First-principles data

α-aluminum(III) oxide (R-3c), Zn–Si complex (Zn_Al–Si_Al), charge +1, spin 1/2, about C1 symmetry, nucleus: Al with 6 O at 1.85 to 1.97 Å, 1.86 Å from the atom with the most spin by r2SCAN on HSE06 geometries → ²⁷Al C_Q 2.94 MHz, site spin magnetisation (Voronoi-cell integration) -0.003 electrons
wurtzite AlN (P63mc), Ge on Al's site next to Hf on Al's site, charge +1, spin 1/2, about C1 symmetry, nucleus: Al with 4 N at 1.88 to 1.90 Å, 5.3 Å from the atom with the most spin by DFT-HSE06 (remark: this charge is never the stable one) → ²⁷Al C_Q 2.52 MHz, nuclear quadrupole coupling asymmetry η 0.21, site spin magnetisation (Voronoi-cell integration) 0.005 electrons, s-orbital spin population in the atom's PAW sphere 0.002 electrons, integrated p spin density inside the atomic PAW sphere 0.002 electrons
hexagonal lanthanum sesquioxide, O–Al complex (O_i–Al_La), charge +1, spin 1/2, about C1 symmetry, nucleus: Al with 4 O at 1.80 to 1.84 Å, part of the defect, 2.33 Å from the atom with the most spin by DFT-HSE06 → ²⁷Al C_Q 8.75 MHz, nuclear quadrupole coupling asymmetry η 0.15, site spin magnetisation (Voronoi-cell integration) -0.005 electrons, s-orbital spin population in the atom's PAW sphere -0.001 electrons, integrated p spin density inside the atomic PAW sphere -0.002 electrons, atomic d spin population ρ_d (PAW sphere) -0.001 electrons